DFT results

Formula	Case	Functional	Remark	E(+1/0) − E_V, with E_V of amorphous InGaZnO₄ [eV]
interstitial O near the interface of amorphous SiO2 on amorphous InGaZnO4	1.7 Å into the amorphous InGaZnO4 from interface 2, bonded to 1 O at charge +2, bonded to 1 Ga + 1 In + 1 Zn at charge -2	TASK	one site in one model; the glass itself may hold the carrier; the same calculation in HSE06 missed its lab check	0.23
oxygen vacancy near the a-Al₂O₃/a-InGaZnO₄ interface	a-InGaZnO₄ side, 0.2 Å from interface 1, local coordination 1 Al + 1 Ga + 1 Zn	TASK	one site in one model; a metastable level in HSE06; the same calculation in HSE06 missed its lab check	1.31